Calculated properties

HSE06 hybrid DFT run on S5SeW3, atomically thin sheet (remark: doubtful) finished: electron affinity = 3.38 eV
r2SCAN meta-GGA run on CdGeO4Sn2, atomically thin sheet, with the lattice vectors of Sn2GeZnO4 (remark: doubtful) finished: electron affinity = 3.08 eV
r2SCAN meta-GGA run on GeSbScTe4, atomically thin sheet (remark: doubtful) finished: electron affinity = 5.18 eV
GGA-PBEsol run on CrCl3 (chromic chloride), atomically thin sheet, both in-plane lattice constants changed by +3% finished: electron affinity = 4.93 eV
r2SCAN meta-GGA run on ordered Hf0.5Zr0.5Se2, atomically thin sheet, with the lattice vectors of HfZrS4 finished: electron affinity = 5.16 eV
GGA-PBE run on SnS2 (stannic sulfide), atomically thin sheet, uniaxial strain of +1.6% parallel to the shortest primitive vector finished: electron affinity = 5.37 eV
r2SCAN+D3(BJ) run on GaTe (gallium monotelluride), atomically thin sheet finished: electron affinity = 3.67 eV
HSE03 run on MoSe2 (molybdenum(IV) selenide), atomically thin sheet, uniaxial strain of +1% parallel to the shortest primitive vector finished: electron affinity = 3.95 eV
GGA-PBE run on Ge2S5SbSc, atomically thin sheet, uniaxial strain of +2% parallel to the shortest primitive vector (remark: doubtful) finished: electron affinity = 5.58 eV
rev-vdW-DF2 run on PbSiCS, sheet (remark: doubtful) finished: electron affinity = 4.44 eV
WC run on ordered Sn0.5Ge0.5O, atomically thin sheet finished: electron affinity = 2.54 eV
HSE06 hybrid DFT run on CaCdCl4, atomically thin sheet, uniaxial ΔL/L_0 = -1.5% along the in-plane direction orthogonal to a shortest lattice vector finished: electron affinity = 3.50 eV